DFT results

DFT (r2SCAN) predicts that Mo3NbSe6Te2 (space group No. 156) has an average DOS within approximately ±0.4 eV of the Fermi level of 0.250 states/eV per atom. hybrid DFT (HSE06) gives Ti2NbSi3C6 (space group No. 156) an average DOS within approximately ±0.4 eV of the Fermi level of 0.202 states/eV per atom.